3C-SiC (F-43m) by PET-OMAD-S+D3(BJ) (machine-learned potential) => relative energy E_rel (reference: P3m1 structure) -2.42 meV/atom